Crystal & Case & Method & Remark & Peak cross-section of the O K-edge absorption (1st of 2 peaks) [Mb] & Peak cross-section of the O K-edge absorption (2nd of 2 peaks) [Mb] \\
\hline
amorphous InGaZnO$_{4}$ cooled from the melt at 3 K/ps & O atom (of a hydroxyl; neighbours Ga at 1.85 Å (which has 4 O), Ga at 2.14 Å (5 O); H at 0.992 Å; 0.99 Å from the defect) at interstitial H (charge +1; as a hydroxyl; nearest metals Ga at 2.3 Å, Ga at 2.6 Å, In at 2.8 Å, In at 3.1 Å and In at 3.1 Å), 1 eV broadening, energy scale calibrated to ZnO's measured peak & r2SCAN with half a core hole & not checked against measurements; a learned potential made the glass & 0.67 & 1.51 \\